Ti$_{3}$Cu$_{3}$N (Fd$\bar{3}$m, no. 227)
functional: r²SCAN
11 component of the elastic stiffness tensor in Voigt notation: 306 GPa
12 component of the elastic stiffness tensor in Voigt notation: 113 GPa
44 component of the elastic stiffness tensor in Voigt notation: 74.4 GPa

tristrontium tungstate (Sr$_{3}$WO$_{6}$) (R$\bar{3}$, no. 148)
functional: r²SCAN
11 component of the elastic stiffness tensor in Voigt notation: 169 GPa
12 component of the elastic stiffness tensor in Voigt notation: 70.1 GPa
13 component of the elastic stiffness tensor in Voigt notation: 78.2 GPa
33 component of the elastic stiffness tensor in Voigt notation: 139 GPa
44 component of the elastic stiffness tensor in Voigt notation: 32.9 GPa
14 component of the elastic stiffness tensor in Voigt notation: -0.5 GPa